DFT results

At the HSE06 level, La2NiPdSb2 (P-6m2, #187) shows a theoretical E_g (with SOC) of 0.00 eV.
According to r2SCAN, Pd15InBi4 (P4/mmm) has a theoretical E_g (with SOC) of 0.00 eV.
At the HSE06 level, Ba3Sb2F (Cmcm, #63) shows a theoretical E_g (with SOC) of 0.00 eV.
At the r2SCAN level, HfCoNiIn (F-43m, #216) shows a theoretical E_g (with SOC) of 0.00 eV.
According to r2SCAN+rVV10, Cu3TiTe4 (P-43m, #215) has a theoretical E_g (with SOC) of 0.00 eV.
According to HSE06, Y4AuC2Sb (P-6m2, #187) has a theoretical E_g (with SOC) of 0.00 eV.
According to r2SCAN, La3PtGa3 (Imm2, #44) has a theoretical E_g (with SOC) of 0.00 eV.
According to HSE06, Sr2InGaN (P21/m) has a theoretical E_g (with SOC) of 0.00 eV.